First-principles data

| Compound | Space group | Case | Theory | Remark | Result |
|---|---|---|---|---|---|
| TiSi3C4 | P3m1, No. 156 | - | DFT-LDA | - | formation enthalpy -0.2 eV per atom |
| Sr3MgO | Pm-3m, No. 221 | - | DFT (PBEsol) | without LO-TO splitting | highest-frequency Γ mode without LO–TO splitting 194 cm⁻¹ |
| ordered Ti0.75Hf0.25 | P63/mmc, No. 194 | - | r2SCAN meta-GGA | - | mean atomic volume 19 Å^3/atom |
| ordered Mg0.5Hg0.5GeAs2 | I-4, No. 82 | uniaxially strained by +1.2% along [001] | PET-OMAD-S (machine-learned potential) | - | strain energy 0.432 meV atom⁻¹; σ (uniaxial, tension positive) 0.477 GPa |
| K2AuH | R-3m, No. 166 | - | HSE06 hybrid DFT | - | formation enthalpy -0.2 eV per atom |
| SrLaAuGa | F-43m | - | DFT (PBEsol) | - | mean atomic volume 26 Å^3/atom |
| ordered KBeP0.5As0.5 | P-6m2, No. 187 | - | DFT-LDA | - | calculated direct band gap 0.768 eV |
| ordered InSe0.75S0.25 | R3m, No. 160 | - | MS1 | - | calculated band gap 0.9 eV |
| Al2BAs3 | P3m1, No. 156 | uniaxially strained by -1% along [0001] | DFT-LDA | - | mean atomic volume 19 Å^3/atom |
| BaPdTe2 | I-4m2, No. 119 | - | WC | - | average DOS within approximately ±0.2 eV of the Fermi level 0.421 states/eV per atom; Fermi velocity averaged over the Fermi surface 4.761 10⁵ m/s |
| HfNi2Si2 | I4/mmm, No. 139 | - | DFT (PBEsol) | - | lowest optical phonon frequency at Γ (imaginary shown as negative) 139.8 cm⁻¹ |
| Sb4O2S2TeSe | Cm, No. 8 | - | r2SCAN+D3(BJ) | - | calculated band gap 0.9 eV |
| SnReS3Se | P3m1, No. 156 | - | vdW-DF2 | - | mean atomic volume 24 Å^3/atom |
| ordered Rb0.5K1.5NaSb | P3m1, No. 156 | - | r2SCAN-L | - | electron effective mass m* 0.15 m_e |
| BaSrPb2O6 | Imm2 | - | HSE06 hybrid DFT | - | mean atomic volume 15 Å^3/atom |
| BeZn2Se2Te | P3m1, No. 156 | - | HSE06 hybrid DFT | - | calculated direct band gap 2.366 eV |